First-principles data

freestanding (111)-oriented HfO2 thin film 5 cation layers thick, cut from the ferroelectric orthorhombic Pca2_1 phase, polar axis c, at -3% biaxial strain, with 1 × (OH⁻ added on the positive face and H⁺ added on the negative face) per 42 Å² cell | r2SCAN+rVV10 (remark: not checked against measurements) | σxx of the identically strained bulk (x ∥ 6.89 Å in-plane lattice vector, tensile > 0): -13.88 GPa | in-plane σ_bulk perpendicular to the 6.89 Å cell edge at the same strain (σ > 0 in tension): -15.97 GPa | magnitude of the in-plane shear stress along the 6.89 Å cell edge in the bulk crystal at the same strain: 1.22 GPa | surface stress f along the 6.89 Å cell axis (f > 0 for tension): 6.23 N/m | surface stress perpendicular to the 6.89 Å cell edge (tensile positive): 3.19 N/m | magnitude of the shear component of the surface stress along the 6.89 Å axis: 0.00 N/m
one H sitting in an O vacancy of amorphous In-Ga oxide having In:Ga = 1:1, mean over 8 sites with 1 In + 2 Ga around the site | HSE06 (remark: a learned potential made the glass; not checked against measurements; leaves out levels buried in the valence band; some of its traps are shallow in r2SCAN, and may ionise in a larger cell) | position of the filled Kohn-Sham defect state relative to the CBM, q = -1: -1.12 eV
gaseous As(NMe2)2⁻, singlet, anion of: bis(dimethylamido)arsenic | ωB97X-D3(BJ) | As–N interatomic distance (central atom to ligand): 1.908 Å | N–As–N interatomic angle: 103 °
amorphous In-Ga-Zn oxide (In:Ga:Zn = 2:1:1), Zn atom (neighbours O at 1.94, 2.04 and 2.06 Å; H at 1.65 Å; nearest metal Zn at 2.82 Å; 1.65 Å from the defect) at an O vacancy holding one H (charge +1; as H on metal; the missing O was bonded to 2 In and 2 Zn; nearest metals Zn at 1.8 Å, Zn at 2.0 Å, In at 2.3 Å, In at 2.6 Å and Ga at 3.4 Å) | LAK on r2SCAN geometries (remark: such values missed their lab check; a learned potential made the glass) | ⁶⁷Zn NMR quadrupolar coupling parameter C_Q: -15.8 MHz | EFG tensor asymmetry: 0.66
bare Mo(110) surface, full inhibitor layer of hexafluoroacetylacetone (enol) (bound by Hhfac → C5HO2F6* + ½ H2), 1.54 nm² cell, 2.6 molecules per nm² | rev-vdW-DF2//r2SCAN+rVV10 (remark: r2SCAN+rVV10 missed its lab check on layers' densities and losses) | mean per-molecule reaction energy (ΔE): -3.34 eV | re-adsorption reaction energy of the least strongly bound molecule: -2.43 eV
hydroxylated bixbyite In2O3(111) slab with 3.4 OH_br per nm² plus 4.5 adsorbed HCl per nm², removal of one surface atom as InCl3(g), 1.78 nm² cell | HSE06//r2SCAN+rVV10 (remark: not checked against measurements; a rebuilt layer, which a real surface needn't reach; an upper bound) | lowest removal energy found among the sites, with any ligands supplied by the surface: 2.29 eV
one Rh atom on free-standing monolayer 1H-MoS2 with one S vacancy in the upper face | rev-vdW-DF2 on r2SCAN+rVV10 geometries (remark: not checked against measurements) | activation energy for passing through the sheet from above, starting from the landing site: 4.75 eV | bottom-to-top penetration barrier (Eb) from the as-landed adsorbed state: 3.12 eV
amorphous InGaZnO4, O atom (bonded to 1 In, 1 Ga and 1 Zn; 2.67 Å from the defect) at an O vacancy (charge +2; the missing O was bonded to 1 Ga and 2 Zn; nearest metals Zn at 2.2 Å, Ga at 2.5 Å, Zn at 2.8 Å, Ga at 3.1 Å and Ga at 3.5 Å) | r2SCAN (remark: such values missed their lab check; a learned potential made the glass) | ¹⁷O quadrupole coupling C_Q (eQV_zz/h): 5.13 MHz | EFG tensor asymmetry: 0.33